{"formula": "Zn5CdB2P2O14", "sg": "P1, #1", "xc": "r2SCAN meta-GGA", "calculated Eg [eV]": 3.66}
{"formula": "Ti3NbSi2", "sg": "Fmm2", "xc": "DFT-LDA", "calculated Eg [eV]": 0.00}